[r2SCAN+U] MnCeBa₂O₅ (space group Imma): calculated band gap = 1.4 eV
[HSE] MgZr2O5 (space group Cmcm): calculated band gap = 6.1 eV
[HSE] TmKO₂ (space group R3̄m) (remark: 4f levels left out): calculated band gap = 5.7 eV
[HSE] NaBS₂ (space group R3̄c): calculated band gap = 3.5 eV
[an optimally tuned hybrid with spin-orbit coupling] RbSb₂Se₄ (space group P1̄): calculated band gap = 1.8 eV
[r2SCAN+rVV10] TlAsO₂ (space group Cc): calculated band gap = 2.6 eV
[r2SCANh] CdHgO₂ (space group C2/m): calculated band gap = 1.8 eV
[DD-r2SCANH with spin-orbit coupling] GaMg₆LiO₈ (space group Fm3̄m): calculated band gap = 8.2 eV